First-principles data

With rev-vdW-DF2, we obtain for the reaction Nb(CH3)3Cl2* + SiH3* → Nb(CH3)3Cl* + SiH3Cl* on Si-terminated NbSi2(10-12) (remark: the barrier may be too low, as DFT didn't follow the whole path) a Nb–Cl distance in the transition state, breaking bond of 4.49 Å, a d(Cl–Si) at the transition state for the incipient bond of 2.49 Å, an abs(ν_imag) at the TS, rigid slab of 64 cm-1, a Bader charge on the adsorbate in the transition state (net) of -1.35 e and a ZPE difference between transition state and initial state of -0.05 eV.